zinc-blende indium phosphide (space group #216), phosphorus vacancy, charge -1, atom: P with 4 In at 2.55 to 2.59 Å, 4.2 Å from the defect by HSE06 ΔSCF on r2SCAN geometries (remark: such values missed their lab check, which had only other elements; one k-point can split like atoms by about 0.3 eV) → P 2p core-level shift relative to the perfect crystal -0.41 eV
Al(C2H5)I2 adsorbed on Al-terminated Al3Ti(110) by rev-vdW-DF2 (remark: this method missed its lab check on binding energies) → Gibbs adsorption energy within the harmonic approximation at 200 °C and 10 Pa -0.67 eV, Gibbs adsorption energy within the harmonic approximation at 300 °C and 10 Pa -0.38 eV, Gibbs adsorption energy within the harmonic approximation at 400 °C and 10 Pa -0.10 eV
gas-phase reaction SbH2(vinyl) → SbH3 + C2H2 by r2SCAN-D4//PBE0-D3(BJ) (remark: not checked against measurements; the program warned about an electronic state) → one-step activation enthalpy at 298 K 282.1 kJ mol⁻¹
gaseous Al(NMe2)3, name: tris(dimethylamido)aluminium by r2SCAN-D4//ωB97X-D3(BJ) (remark: not checked against measurements; the ion is at best metastable) → EA (adiabatic) -0.01 eV, E(neutral) − E(anion) at the anion's equilibrium geometry 0.72 eV
gaseous CH3CHCF3 by ωB97M-V//ωB97X-D3(BJ) (remark: not checked against measurements) → EA (adiabatic) 1.16 eV
CuAl (space group #12), aluminum vacancy, β = 125° by DFT-r2SCAN (remark: not checked against measurements; its lowest form is Cu vacancy plus Cu on Al's site) → binding energy (isolated defects minus complex) for Cu vacancy and Cu on Al's site -0.03 eV
amorphous SiO2 film surface with an areal OH density of 4.1/nm², Si2Cl6 adsorbed, lateral cell area: 1.45 nm² by transition-state theory on r2SCAN+rVV10 (remark: not checked against measurements; one patch of a glass that a learned potential made; the slab has a lower form) → Arrhenius desorption activation energy of the intact molecule at 250 °C 0.66 eV, log10 of the pre-exponential factor for molecular desorption in s⁻¹ at 250 °C 17.0, log10 of the rate constant for non-dissociative desorption in s⁻¹ at 150 °C 9.1, log10 of the rate constant for non-dissociative desorption in s⁻¹ at 250 °C 10.6, log10 of the rate constant for non-dissociative desorption in s⁻¹ at 350 °C 11.6, log10 of the rate constant for non-dissociative desorption in s⁻¹ at 450 °C 12.3
cubic boron nitride, interstitial magnesium diffusion, path: the lowest for long-range travel, charge +2 by DFT-r2SCAN (remark: not checked against measurements) → lowest eigenvalue of the saddle-point elastic dipole tensor relative to the orientation-averaged ground state (positive for lattice expansion) -19.6 eV, intermediate principal value of the saddle-point elastic dipole tensor relative to the orientation-averaged ground state (positive = expansive) 23.0 eV, maximum eigenvalue of the elastic dipole difference P_saddle − ⟨Pgs⟩, with ⟨ ⟩ the average over orientations (positive = expansive) 23.0 eV
indium zinc oxide (amorphous, 1 In per 5 Zn), O atom (bonded to 3 In; 2.70 Å from the defect) at interstitial H (charge +1; as a hydroxyl; nearest metals Zn at 2.4 Å, In at 2.8 Å, Zn at 2.8 Å, Zn at 2.8 Å and In at 2.9 Å) by DFT-r2SCAN (remark: not checked against measurements; a learned potential made the glass; includes a lasting rearrangement of the glass; without the cell's charged background, about 0.2 eV higher per unit of positive charge; with the core hole its sign may differ) → initial-state O 1s binding energy relative to the average for oxygen in the defect-free film -0.14 eV, ΔEB(O 1s, initial state) with respect to the same site in the defect-free cell -0.46 eV
surface reaction cyclo[C(CH2CH3)CHCH(O)CHCHCH](ads) → cyclo[C(CHCH3)CHCH(O)CHCHCH](ads) + H(ads) on Mo(111) by rev-vdW-DF2 (remark: this method missed its lab check) → transition-state energy relative to the adsorbed reactant 0.19 eV
gas-phase dissociative electron attachment e⁻ + GeMeBr3 → GeBr3 + CH3⁻ by r2SCAN-D4//ωB97X-D3(BJ) (remark: not checked against measurements) → thermodynamic threshold energy at 0 K 3.00 eV
Ta3N5 (space group Cmcm), interstitial Ar, with the pure elements as reservoirs by DFT-HSE06 (remark: a lower state may be missing; not checked against measurements) → formation energy (EF = Eg/2) 3.90 eV, most stable charge state with the Fermi level at midgap 0.00 e, formation energy at the VBM for charge state 0 3.90 eV
a-InGaZnO (In:Ga:Zn = 1:2:1), Ga atom (bonded to 4 O; 3.60 Å from the defect) at an O vacancy (charge +2; the missing O was bonded to 1 In, 1 Ga and 1 Zn; nearest metals Zn at 2.1 Å, Ga at 2.7 Å, In at 2.9 Å, Zn at 3.4 Å and Ga at 3.5 Å) by LAK on r2SCAN geometries (remark: such values missed their lab check; a learned potential made the glass; includes a lasting rearrangement of the glass) → ⁷¹Ga NMR quadrupolar coupling parameter C_Q 22.8 MHz
gas-phase reaction SeMeEt → SeMe + Et by a collision-limit estimate on PBE0-D3(BJ) (remark: not checked against measurements) → log10(k∞,max/s⁻¹) at 200 °C -8.7, log10(k∞,max/s⁻¹) at 300 °C -3.9, log10(k∞,max/s⁻¹) at 400 °C -0.5
TiN(100) (clean surface), reaction [CH3O]* + Ru(tmm)(CO)3 → [CH3O]Ru(tmm)(CO)2* + CO (Ru(tmm)(CO)3 = tricarbonyl(trimethylenemethane)ruthenium) at a full inhibitor layer of trimethoxy(propyl)silane (bound by Si(nPr)(OMe)3 → SiC5H13O2* + CH3O*; 1.7 per nm²), less one molecule per cell,, lateral cell area: 1.78 nm² by rev-vdW-DF2//r2SCAN+rVV10 (remark: not checked against measurements) → energy of the adsorbed products relative to the separated reactants 0.35 eV, overall energy change of reaction from isolated reactants to isolated products 0.62 eV
TaN(10-11) surface reaction Ta(NH3)Cl* → Ta(NH2)Cl* + H* (ε phase, N-terminated slab) by harmonic transition-state theory on r2SCAN+rVV10//rev-vdW-DF2 (remark: the same calculation in rev-vdW-DF2 missed its lab check on barriers) → log10 of the forward rate constant in s⁻¹ at 200 °C 7.6, log10 of the forward rate constant in s⁻¹ at 300 °C 8.3, log10 of the forward rate constant in s⁻¹ at 400 °C 8.9, log10 of the site-normalized backward rate constant in s⁻¹ at unit coverages, 300 °C -6.1